Simulation summary

| Crystal | Symmetry | Case | Functional | Density of states within about 0.4 eV of the Fermi level [states/eV per atom] |
|---|---|---|---|---|
| tetragonal HfNi2Si2 | I4/mmm | substitutional Ge impurity at the Si site, 1 out of 18 | HSE | 0.338 |
| monoclinic Pt2Ni3Si2 | C2/m | - | LDA+SOC | 0.540 |